DFT results

| Formula | System | Functional | Remark | Result |
|---|---|---|---|---|
| InGaZnO₄ in a low-density amorphous state at 5.53 g/cm³ | 12 O atoms (those within 4 Å of the defect) at an O vacancy (charge +2; the missing O was bonded to 3 In and 1 Ga; nearest metals Ga at 2.1 Å, In at 2.4 Å, In at 2.4 Å, In at 2.6 Å and In at 3.1 Å) | r2SCAN | not checked against measurements; a learned potential made the glass; without the cell's charged background, about 0.2 eV higher per unit of positive charge | mean initial-state O 1s binding-energy shift (relative to the same atoms without the defect) 0.41 eV |
| a-HfO₂/a-InGaZnO₄ stack | model's 2 O atoms bonded to three In and one Zn in the amorphous InGaZnO4 in a stack | PBEsol on HSE06 geometries | atoms' shifts narrowly missed their lab check; one small model of the interface | mean initial-state O 1s binding-energy shift (relative to the mean line inside the amorphous InGaZnO4) -0.04 eV; lowest initial-state O 1s binding-energy shift (relative to the mean line inside the amorphous InGaZnO4) -0.29 eV; highest initial-state O 1s binding-energy shift (relative to the mean line inside the amorphous InGaZnO4) 0.22 eV |
| amorphous mixed oxide of indium, gallium and zinc in the atomic proportions 3:1:2 | 13 O atoms (those within 4 Å of the defect) at an O vacancy (charge 0; the missing O was bonded to 1 In, 1 Ga and 2 Zn; nearest metals Ga at 1.7 Å, Zn at 1.8 Å, Zn at 1.9 Å, In at 2.6 Å and Ga at 3.3 Å) | r2SCAN | not checked against measurements; a learned potential made the glass | mean initial-state O 1s binding-energy shift (relative to the same atoms without the defect) 0.06 eV |
| amorphous indium-zinc oxide (5:1 In:Zn) | 11 O atoms (those within 4 Å of the defect) at interstitial H (charge -1; as H on metal; nearest metals In at 1.8 Å, In at 2.6 Å, In at 2.7 Å, In at 3.0 Å and In at 3.1 Å) | r2SCAN | not checked against measurements; a learned potential made the glass; usually not the lowest form at this charge; without the cell's charged background, about 0.2 eV higher per unit of positive charge | mean initial-state O 1s binding-energy shift (relative to the same atoms without the defect) -0.13 eV |
| amorphous In-Ga-Zn oxide (In:Ga:Zn = 1:1:2) | 11 O atoms (those within 4 Å of the defect) at interstitial H (charge -1; as H on metal; nearest metals Ga at 1.6 Å, Zn at 1.9 Å, Zn at 2.3 Å, In at 3.0 Å and Zn at 3.2 Å) | r2SCAN | not checked against measurements; a learned potential made the glass; usually not the lowest form at this charge; includes a lasting rearrangement of the glass; without the cell's charged background, about 0.2 eV higher per unit of positive charge | mean initial-state O 1s binding-energy shift (relative to the same atoms without the defect) -0.09 eV |
| metal-insulator-metal stack (amorphous HfO₂, W(110) electrodes, O excess of 6.2 atoms/nm²) | model's 59 O atoms bonded to three Hf in the amorphous HfO2 in a stack | PBEsol on r2SCAN geometries | atoms' shifts narrowly missed their lab check; one small model of the interface; the stack has a lower, rebuilt form; the shift's zero is unsure by a few tenths of an eV | mean initial-state O 1s binding-energy shift (relative to the mean line 3 to 5.5 Å from the metal in the amorphous HfO2) -0.01 eV; lowest initial-state O 1s binding-energy shift (relative to the mean line 3 to 5.5 Å from the metal in the amorphous HfO2) -0.45 eV; highest initial-state O 1s binding-energy shift (relative to the mean line 3 to 5.5 Å from the metal in the amorphous HfO2) 0.55 eV |
| amorphous mixed oxide of indium, gallium and zinc in the atomic proportions 2:1:2 | 13 O atoms (those within 4 Å of the defect) at interstitial H (charge -1; as H on metal; nearest metals In at 1.8 Å, Zn at 1.8 Å, In at 3.0 Å, Zn at 3.1 Å and Zn at 3.2 Å) | r2SCAN | not checked against measurements; a learned potential made the glass; usually not the lowest form at this charge; without the cell's charged background, about 0.2 eV higher per unit of positive charge | mean initial-state O 1s binding-energy shift (relative to the same atoms without the defect) -0.04 eV |
| orthorhombic Hf₀.₅Zr₀.₅O₂(100) film on an amorphous SiO₂ substrate | model's 3 O atoms bonded to one Hf and one Zr in the orthorhombic Hf0.5Zr0.5O2 in a stack | PBEsol on HSE06 geometries | atoms' shifts narrowly missed their lab check; one small model of the interface; the alloy is an ordered stand-in | mean initial-state O 1s binding-energy shift (relative to the mean line inside the orthorhombic Hf0.5Zr0.5O2) -0.64 eV; lowest initial-state O 1s binding-energy shift (relative to the mean line inside the orthorhombic Hf0.5Zr0.5O2) -0.73 eV; highest initial-state O 1s binding-energy shift (relative to the mean line inside the orthorhombic Hf0.5Zr0.5O2) -0.59 eV |
| Ga₂O₃ in the amorphous phase | 13 O atoms (those within 4 Å of the defect) at interstitial H (charge -1; as H on metal; nearest metals Ga at 1.6 Å, Ga at 2.0 Å, Ga at 2.7 Å, Ga at 2.8 Å and Ga at 3.2 Å) | r2SCAN | not checked against measurements; a learned potential made the glass; usually not the lowest form at this charge; without the cell's charged background, about 0.2 eV higher per unit of positive charge | mean initial-state O 1s binding-energy shift (relative to the same atoms without the defect) -0.04 eV |
| amorphous In-Zn oxide (In:Zn = 1:5) | 11 O atoms (those within 4 Å of the defect) at interstitial H (charge -1; as H on metal; nearest metals Zn at 1.7 Å, Zn at 1.9 Å, In at 2.5 Å, Zn at 2.6 Å and Zn at 2.7 Å) | r2SCAN | not checked against measurements; a learned potential made the glass; usually not the lowest form at this charge; without the cell's charged background, about 0.2 eV higher per unit of positive charge | mean initial-state O 1s binding-energy shift (relative to the same atoms without the defect) 0.04 eV |
| amorphous mixed oxide of indium, gallium and zinc in the atomic proportions 2:1:1 | 12 O atoms (those within 4 Å of the defect) at an O vacancy holding one H (charge -1; as H on metal; the missing O was bonded to 3 In and 1 Zn; nearest metals Zn at 1.8 Å, In at 2.2 Å, In at 2.7 Å, In at 2.8 Å and In at 3.4 Å) | r2SCAN | not checked against measurements; a learned potential made the glass; it may ionize in a larger cell; metals trap two of the electrons, and in HSE06 such forms are almost never as stable as charge +1; without the cell's charged background, about 0.2 eV higher per unit of positive charge | mean initial-state O 1s binding-energy shift (relative to the same atoms without the defect) 0.17 eV |
| amorphous mixed oxide of indium, gallium and zinc in the atomic proportions 10:1:1 | 13 non-hydroxyl O atoms (those within 4 Å of the defect) at interstitial H (charge +1; as a hydroxyl; nearest metals Ga at 2.4 Å, In at 2.6 Å, In at 2.9 Å, In at 3.1 Å and In at 3.3 Å) | r2SCAN | not checked against measurements; a learned potential made the glass; includes a lasting rearrangement of the glass; without the cell's charged background, about 0.2 eV higher per unit of positive charge | mean initial-state O 1s binding-energy shift (relative to the same atoms without the defect) 0.06 eV |